[DFT (r2SCAN)] In2Si (space group I4/mcm): density ρ = 6.241 g cm⁻³, mean nearest-neighbour distance = 2.909 Å, cell parameter a = 7.137 Å, c lattice constant = 5.385 Å, mean bond length between the Si site and its 2 nearest neighbours = 2.692 Å
[DFT (r2SCAN)] tetragonal ordered RbNaSe0.5Te0.5 (space group P4mm): density ρ = 3.421 g cm⁻³, mean nearest-neighbour distance = 3.204 Å, cell parameter a = 5.026 Å, c lattice constant = 8.138 Å, average distance from the Rb site to the atoms in its nearest-neighbour shell = 3.847 Å
[DFT (r2SCAN)] cubic ZrRuFeSi (space group F-43m): density ρ = 8.274 g cm⁻³, mean nearest-neighbour distance = 2.621 Å, cell parameter a = 6.053 Å, mean bond length between the Si site and its 8 nearest neighbours = 2.621 Å
[DFT (r2SCAN)] chalcopyrite MgGeAs2: density ρ = 4.158 g cm⁻³, mean nearest-neighbour distance = 2.482 Å, cell parameter a = 5.957 Å, c lattice constant = 11.11 Å, mean separation ⟨d⟩ between germanium and its 4 closest neighbors = 2.439 Å
[DFT-PBEsol] orthorhombic ordered Sr0.5Ca0.5Ru2P2 (space group Cmmm): density ρ = 6.593 g cm⁻³, mean nearest-neighbour distance = 2.488 Å, cell parameter a = 5.710 Å, unit-cell parameter b = 10.12 Å, c lattice constant = 5.714 Å, mean separation ⟨d⟩ between strontium and its 16 closest neighbors = 3.211 Å
[DFT-PBEsol] CaPbMo2O8 (space group I-4): density ρ = 5.697 g cm⁻³, mean nearest-neighbour distance = 1.902 Å, cell parameter a = 5.328 Å, c lattice constant = 11.65 Å, mean separation ⟨d⟩ between calcium and its 8 closest neighbors = 2.486 Å, mean separation ⟨d⟩ between lead and its 8 closest neighbors = 2.566 Å
[hybrid DFT (HSE06)] tetragonal Rb2HfCl4Br2 (space group I4/m): density ρ = 3.587 g cm⁻³, mean nearest-neighbour distance = 2.716 Å, cell parameter a = 7.444 Å, c lattice constant = 10.88 Å, mean bond length between the Hf site and its 6 nearest neighbours = 2.511 Å
[hybrid DFT (HSE06)] tetragonal InBF4 (space group I-42m): density ρ = 3.022 g cm⁻³, mean nearest-neighbour distance = 1.652 Å, cell parameter a = 5.535 Å, c lattice constant = 7.232 Å, mean bond length between the In site and its 8 nearest neighbours = 2.956 Å
[DFT (r2SCAN)] monoclinic PbSi2 (space group P2/m): density ρ = 5.597 g cm⁻³, mean nearest-neighbour distance = 2.463 Å, cell parameter a = 7.296 Å, unit-cell parameter b = 4.193 Å, c lattice constant = 10.22 Å, ∠(a, c) of the conventional cell = 91.75 degrees
[DFT (r2SCAN)] Ag2HgPbS2Se2 (space group Fmm2): density ρ = 6.463 g cm⁻³, mean nearest-neighbour distance = 2.566 Å, cell parameter a = 8.337 Å, unit-cell parameter b = 8.578 Å, c lattice constant = 12.15 Å, mean bond length between the Pb site and its 4 nearest neighbours = 2.623 Å
[DFT (r2SCAN)] Ba3SrC8 (space group C2): density ρ = 3.680 g cm⁻³, mean nearest-neighbour distance = 1.803 Å, cell parameter a = 15.50 Å, unit-cell parameter b = 4.634 Å, c lattice constant = 7.534 Å, ∠(a, c) of the conventional cell = 96.73 degrees
[DFT-PBEsol] tetragonal AgGa2Zn5 (space group I4/mmm): density ρ = 7.853 g cm⁻³, mean nearest-neighbour distance = 2.776 Å, cell parameter a = 5.551 Å, c lattice constant = 7.880 Å, mean bond length between the Zn site and its 12 nearest neighbours = 2.779 Å
[DFT (r2SCAN)] tetragonal Mg2PtRhCu4 (space group I4/mmm): density ρ = 9.316 g cm⁻³, mean nearest-neighbour distance = 2.639 Å, cell parameter a = 5.278 Å, c lattice constant = 7.689 Å, mean separation ⟨d⟩ between rhodium and its 12 closest neighbors = 2.666 Å, mean separation ⟨d⟩ between platinum and its 12 closest neighbors = 2.666 Å
[DFT (r2SCAN)] tetragonal ordered CdSe0.5S0.5 (space group P-4m2), 4/4 superlattice: density ρ = 5.152 g cm⁻³, mean nearest-neighbour distance = 2.595 Å, cell parameter a = 4.252 Å, c lattice constant = 23.95 Å, mean separation ⟨d⟩ between sulfur and its 4 closest neighbors = 2.556 Å, mean separation ⟨d⟩ between selenium and its 4 closest neighbors = 2.646 Å
[DFT-PBEsol] tetragonal MgSn3 (space group I4/mmm): density ρ = 6.316 g cm⁻³, mean nearest-neighbour distance = 3.219 Å, cell parameter a = 4.552 Å, c lattice constant = 9.653 Å, mean bond length between the Mg site and its 12 nearest neighbours = 3.285 Å
[DFT (r2SCAN)] SnSiS4 (space group I-4): density ρ = 2.997 g cm⁻³, mean nearest-neighbour distance = 2.176 Å, mean separation ⟨d⟩ between silicon and its 4 closest neighbors = 2.127 Å, mean separation ⟨d⟩ between tin and its 4 closest neighbors = 2.422 Å